{"compound": "KTlCo2Cl6", "space_group": "C2/c", "method": "r²SCAN+U+rVV10", "field gradient Vzz (Co) [×10²¹ V/m²]": -0.75, "field gradient's asymmetry (Co)": 0.92, "quadrupole coupling size (Co) [MHz]": 7.61, "highest NQR line (Co) [MHz]": 1.48}
{"compound": "Y4Mg5Ag", "space_group": "C2/m", "method": "r2SCAN", "field gradient Vzz (Ag) [×10²¹ V/m²]": 4.11, "field gradient's asymmetry (Ag)": 0.11}
{"compound": "Sc3Ni4", "space_group": "R-3", "method": "r2SCAN", "field gradient Vzz (Sc) [×10²¹ V/m²]": -1.07, "field gradient's asymmetry (Sc)": 0.29, "quadrupole coupling size (Sc) [MHz]": 5.68, "highest NQR line (Sc) [MHz]": 1.21}
{"compound": "V-Cr-Ga compound V6Cr2Ga", "space_group": "C2/m", "method": "r2SCAN", "field gradient Vzz (Cr) [×10²¹ V/m²]": 3.29, "field gradient's asymmetry (Cr)": 0.86, "quadrupole coupling size (Cr) [MHz]": 11.9, "highest NQR line (Cr) [MHz]": 6.65, "field gradient Vzz (Ga) [×10²¹ V/m²]": 1.76, "field gradient's asymmetry (Ga)": 0.27}
{"compound": "CaCo6Ge6", "space_group": "Immm", "method": "r2SCAN", "field gradient Vzz (Ca) [×10²¹ V/m²]": -1.23, "field gradient's asymmetry (Ca)": 0.40, "quadrupole coupling size (Ca) [MHz]": 1.21, "highest NQR line (Ca) [MHz]": 0.255}
{"compound": "Sc2CoGa2", "space_group": "C2/m", "method": "r2SCAN", "field gradient Vzz (Co) [×10²¹ V/m²]": -2.49, "field gradient's asymmetry (Co)": 0.17, "quadrupole coupling size (Co) [MHz]": 25.3, "highest NQR line (Co) [MHz]": 5.41}
{"compound": "Ca2CuZn3Ge4", "space_group": "P-4m2", "method": "r2SCAN", "field gradient Vzz (Ca) [×10²¹ V/m²]": 0.98, "field gradient's asymmetry (Ca)": 0.43, "quadrupole coupling size (Ca) [MHz]": 0.968, "highest NQR line (Ca) [MHz]": 0.204, "field gradient Vzz (Cu) [×10²¹ V/m²]": -0.80, "field gradient's asymmetry (Cu)": 0.00}
{"compound": "Mg-Ni-In compound Mg6NiIn2", "space_group": "P-62m", "method": "r2SCAN", "field gradient Vzz (Ni) [×10²¹ V/m²]": 1.04, "field gradient's asymmetry (Ni)": 0.00, "quadrupole coupling size (Ni) [MHz]": 4.06, "highest NQR line (Ni) [MHz]": 2.03, "field gradient Vzz (In) [×10²¹ V/m²]": 11.4, "field gradient's asymmetry (In)": 0.00}
{"compound": "La-Rh-Zn compound La2RhZn2", "space_group": "C2/m", "method": "r2SCAN", "field gradient Vzz (Rh) [×10²¹ V/m²]": -16.2, "field gradient's asymmetry (Rh)": 0.31}
{"compound": "magnesium scandium indium iodide MgScInI6", "space_group": "P312", "method": "r²SCAN+rVV10", "field gradient Vzz (Mg) [×10²¹ V/m²]": -0.048, "field gradient's asymmetry (Mg)": 0.00, "quadrupole coupling size (Mg) [MHz]": 0.229, "highest NQR line (Mg) [MHz]": 0.069, "field gradient Vzz (Sc) [×10²¹ V/m²]": -0.059, "field gradient's asymmetry (Sc)": 0.00}
{"compound": "titanium vanadium sulfide TiVS3", "space_group": "R-3", "method": "r2SCAN", "field gradient Vzz (Ti) [×10²¹ V/m²]": -2.55, "field gradient's asymmetry (Ti)": 0.00, "quadrupole coupling size (Ti) [MHz]": 15.2, "highest NQR line (Ti) [MHz]": 3.26, "field gradient Vzz (V) [×10²¹ V/m²]": 0.52, "field gradient's asymmetry (V)": 0.01}
{"compound": "Sr-Au-Al compound SrAuAl", "space_group": "P-6m2", "method": "r2SCAN", "field gradient Vzz (Sr) [×10²¹ V/m²]": -2.77, "field gradient's asymmetry (Sr)": 0.00, "quadrupole coupling size (Sr) [MHz]": 20.4, "highest NQR line (Sr) [MHz]": 3.40, "field gradient Vzz (Al) [×10²¹ V/m²]": 3.05, "field gradient's asymmetry (Al)": 0.00}